Simulation summary

compound; symmetry; case; theory; remark; computed E_gap [eV]
tetragonal Al4 Fe5 Si1; P4/mmm; (110) surface, film thickness 8.0 Å; DFT (PBEsol); -; 0.00
monoclinic Cd1 Mg2 S4 Zn1; Cm; (010) surface, film thickness 8.0 Å; HSE06 hybrid DFT; -; 3.79
tetragonal Co1 Cu1 Pt2; I4/mmm; (100) surface, film thickness 5.7 Å; PBEsol+DMFT; -; 0.00
cubic F6 Sn1 Sr1; Fm-3m; (001) surface, film thickness 4.4 Å; HISS+SOC; -; 8.82
ZrTi2Se6; C2/m; sheet, 2 layers; HSE06+D3(BJ); doubtful; 0.35
FrNa2P; Pmmn; -; HSE06 hybrid DFT; -; 0.61
trigonal Ag3 Al2 Ga1 S6; P31m; -; r2SCAN meta-GGA; -; 1.88
rhombohedral Cd3 Hg2 S2 Te3; R3m; (11-20) surface, film thickness 8.8 Å; HISS; -; 2.09
TiTaO4; P21/c; -; r²SCAN+rVV10; doubtful: the gap is so narrow that the bands may be crossed or inverted; 0.02
rhombohedral Al8 As1 P3 Sb4; R-3m; -; r2SCAN meta-GGA; -; 0.00
HfZrW2C4; C2/m; (010) surface, 7.9 Å film; r²SCAN+SOC; -; 0.00
rhombohedral Ag1 Al3 Cu3; R3m; -; DFT-LDA; -; 0.00
monoclinic C1 Ge4 Si4 Sn1; Cm; -; HSE06 hybrid DFT; -; 0.00
monoclinic Ge2 Mg2 P1 Sb3; C2; -; r²SCAN0; -; 1.99
orthorhombic ordered Ta₀.₅Nb₁.₅Au; Imma; -; HSE06 hybrid DFT; -; 0.00
Cu5 Sb1; -; (010) slab, t ≈ 8 Å, outermost Sb atoms replaced with Bi; HSE06 hybrid DFT; -; 0.00
ordered GaP₀.₅As₀.₅; -; (110) slab, t ≈ 10 Å, outermost As atoms replaced with N; HISS; doubtful: the cells may differ in a second way, such as a distortion that only some of them made, so their differences needn't come from the stated change; 1.07
InP; -; (100) film, about 14 Å thick, with As for the outermost P; HSE06 hybrid DFT; -; 1.59
tetragonal Hf1 Nb1 Sn1; I4/mmm; (001) surface, film thickness 7.6 Å; r2SCAN meta-GGA; -; 0.00
monoclinic S4 Sn1 Ti1; P2₁/c; (010) surface, film thickness 9.2 Å; N12; -; 0.35
monoclinic Al2 As6 B2 Ga1 In1; Pm; -; HSE06 hybrid DFT; -; 0.80
monoclinic F8 Ni1 Y2; C2/m; (110) surface, film thickness 11.0 Å; HSE06 hybrid DFT; -; 6.23
Au2 Pb1 Y2; -; (100) slab, t ≈ 8 Å, outermost Au atoms replaced with Cu; HSE06 hybrid DFT; -; 0.00
VCr7; Cmmm; -; HSEsol; -; 0.00